First-principles data

orthorhombic Ca3GaP (Pnma) by r2SCAN+rVV10 → worst-axis resistivity scaling figure of merit ρ0 × λ 553 ×10⁻¹⁶ Ω m²
orthorhombic SrCaSi3 (Cmcm) by DFT-r2SCAN → Re εr at 633 nm wavelength -0.42, imaginary part of the dielectric function at 633 nm 4.9
orthorhombic Na3AlAs2 (Ibam) by DFT-r2SCAN → mean Na Bader volume 11.0 Å3, mean Al Bader volume 7.8 Å3, mean As Bader volume 51.8 Å3
tetragonal ScV2Al4 (I4/mmm) by DFT-r2SCAN → K0 109 GPa
Mg5MnSe6 (C2/m) by DFT-r2SCAN → K0 67 GPa
orthorhombic MnP4O12 (Pbcn) by r2SCAN+U shifted to the HSE06 gap → static index of refraction (electronic only) 1.75, electronic dielectric constant 3.05, refractive index at a wavelength of 589 nm 1.82, optical anisotropy Δn in the long-wavelength limit 0.122, Δn(589 nm) 0.160, V-number 11
tetragonal CaScAuZn (P4mm) by DFT-r2SCAN → mean Ca Bader volume 14.6 Å3, mean Sc Bader volume 11.7 Å3, mean Au Bader volume 31.4 Å3, mean Zn Bader volume 27.4 Å3
LiNi4Al3 (P4/mmm) by DFT-r2SCAN → absorptive part of the interband relative permittivity at 0.5 eV 55, absorptive part of the interband relative permittivity at 0.75 eV 20, absorptive part of the interband relative permittivity at 1 eV 18, absorptive part of the interband relative permittivity at 1.25 eV 15, absorptive part of the interband relative permittivity at 1.5 eV 13, absorptive part of the interband relative permittivity at 2 eV 10
KRhBr4 (C2/c) by r2SCAN+rVV10 → convex hull distance ΔE_hull 59 meV per atom, cohesive energy (E_coh) 3.09 eV per atom, density 4.12 g/cc
hexagonal FrGaGe (P-6m2) by DFT-r2SCAN → 4s-projected electron count per Ga site in the occupied bands 1.2, centre of gravity of the occupied Ga 4s states with respect to the Fermi energy -6.68 eV, 4p-projected electron count per Ga site in the occupied bands 2.1, centre of gravity of the occupied Ga 4p states with respect to the Fermi energy -3.22 eV, 4s-projected electron count per Ge site in the occupied bands 1.3, centre of gravity of the occupied Ge 4s states with respect to the Fermi energy -8.47 eV
monoclinic Zr2Se3 (C2/c) by DFT-r2SCAN → mean Zr Bader volume 14.2 Å3, mean Se Bader volume 29.1 Å3
hexagonal ScCuGe (P-62m) by DFT-r2SCAN → absorptive part ε2 of the interband dielectric function averaged from 800 to 2500 nm 24
hexagonal LaZn2Al3 (P6/mmm) by DFT-r2SCAN → EFG Vzz (La) 1.71 ×10²¹ V/m², EFG asymmetry parameter η at the La site 0.00, absolute value of the nuclear quadrupole coupling constant of lanthanum 8.49 MHz, highest zero-field quadrupole resonance frequency of the La nuclei 1.82 MHz, EFG Vzz (Zn) -3.67 ×10²¹ V/m², EFG asymmetry parameter η at the Zn site 0.00
monoclinic Zr2Ni2Zn3 (C2/m) by DFT-r2SCAN → zirconium 4d density of states at the Fermi energy per eV per zirconium atom 0.94, nickel 3d density of states at the Fermi energy per eV per nickel atom 0.35, zinc 3d density of states at the Fermi energy per eV per zinc atom 0.012
Mg5PtZn4 (P4/mmm) by DFT-r2SCAN → worst-axis resistivity scaling figure of merit ρ0 × λ 16.8 ×10⁻¹⁶ Ω m²
GdAgSn (P63mc) by DFT-r2SCAN → DOS at EF with SOC 0.12 per eV per atom